Calculated properties

Within r²SCAN ΔSCF, an O atom (neighbours Ga at 1.88 Å (which has 4 O), Zn at 2.00 Å (4 O), In at 2.14 Å (5 O), In at 2.38 Å (6 O)) in In-Ga-Zn oxide (amorphous, 2:1:3 metal atomic ratio) (pristine structure from quench run 7) (remark: not checked against measurements; a learned potential made the glass) is found to have a core-level O 1s binding-energy shift (relative to its element's mean in the defect-free film) of 0.29 eV.